Computed values

DFT (LDA) gives a (11-20)-oriented surface of MoZnN2 (No. 194) (7.2 Å thick film) (remark: doubtful: it includes the strain energy of another functional's geometry) a surface energy per unit area of 2.96 J/m². DFT (PBEsol) gives a (100)-oriented surface of Tl2RbF7 (No. 65) (13.8 Å thick film) an electron affinity (EA) of 6.51 eV. DFT (PBEsol) gives a (101)-oriented surface of Zr5Te4 (No. 87) (14.3 Å thick film) a surface energy per unit area of 1.37 J/m². DFT (r2SCAN) gives AuPd8 (No. 139) an electronic density of states near the Fermi level (within about 0.4 eV) of 1.628 states/eV per atom. vdW-DF-C09 gives a neutral Ca interstitial in Sr2Ca2Zn3 (R-3m) (28-atom cell, from the pure elements) (remark: doubtful: it includes the strain energy of another functional's geometry) an energy of formation of -0.67 eV. SevenNet-l3i5 (machine-learned potential) gives AlZn3Zr4 (No. 123) (remark: without LO-TO splitting) a highest optical phonon frequency at Γ of 312 cm^-1. DFT (PBEsol) predicts that the (100) surface of MgCd4Se5 (I-4) (19.1 Å film) has an electron affinity (EA) of 5.03 eV. HSE12s gives the (100) surface of CaScTaIr2 (I-4m2) (8.7 Å film) a calculated VBM–CBM gap of 0.00 eV. DFT (PBEsol) predicts that a neutral H interstitial in HfTaC2 (R-3m) (28-atom cell, from the pure elements) has an energy of formation of 1.51 eV. hybrid DFT (HSE06) predicts that the Zn_{Ga} defect (4-fold site) in Ga2PdY2 (No. 12) (doped with 25% zinc) has an electronic density of states near the Fermi level (within about 0.4 eV) of 0.551 states/eV per atom. DFT (r2SCAN) predicts that an isolated sheet of Pt3TeS2Se3 has a calculated max. energy gap near EF of 1.459 eV and a calculated energy of the lowest unoccupied state relative to the highest occupied state of 1.459 eV. DFT (PBEsol) predicts that a (100) slab of PtSr2Ba3 (thickness ≈ 9 Å, indices referred to the ordered cell) has an a of 6.156 Å, a unit-cell edge length b of 21.87 Å, a mean NN distance of 3.349 Å and a thickness excluding van der Waals radii of 6.800 Å. DFT (r2SCAN) gives the Va_{Hf}^× defect in HfMg2O4 (No. 227) (supercell of 28 atoms) a mean outward displacement of first-shell atoms from the defect site of 0.558 Å and a maximum host-atom displacement of 0.637 Å. HSEsol predicts that a (101)-oriented surface of Zn4PtY5 (No. 123) (6.9 Å thick film) (remark: doubtful: it includes the strain energy of another functional's geometry) has a surface energy per unit area of 1.34 J/m². DFT (PBEsol) gives Ca4Pd3Ag (Pmm2) an atomic volume of 23.3 A^3/atom. r2SCAN+D3(BJ) predicts that an isolated sheet of zirconium disulfide (No. 166) (2-layer slab) has an electron band mass of 0.51 m0.